First-principles data

PBEsol predicts that the band of the Hf-N stretch of N bonded to two C and Hf (mixed with the rock of CH3 bonded to C; rock of CH3 bonded to N; 2 modes per cell) at the reacting site after the step N-H* + Hf(NEtMe)4 → N-Hf(NEtMe)3* + HNEtMe on α-cristobalite SiO2(101) with 4.9 NH2 per nm² (1.6 nm² cell) (remark: one of several forms of this termination; the product may have lower forms) has a mean length of the stretching bonds of 2.065 Å.

PBEsol gives the band of the O-H stretch of OH bonded to Hf and Si (one mode per cell) at the reacting site after the step O-H* + HfCl4 → O-HfCl3* + HCl on Si(100)-(2×1), with one OH and one H on each dimer, and every OH on the same side of the row (1.2 nm² cell) (remark: the product may have lower forms) a mean length of the stretching bonds of 0.986 Å.

rev-vdW-DF2 gives the band of the antisymmetric Si-N stretch of NH bonded to two Si (one mode per cell) at the reacting site before the step N-H* + Hf(NMe2)4 → N-Hf(NMe2)3* + HNMe2 on β-Si3N4(0001) with 6.0 NH2 and 6.0 NH per nm² (1.5 nm² cell) a mean length of the stretching bonds of 1.718 Å.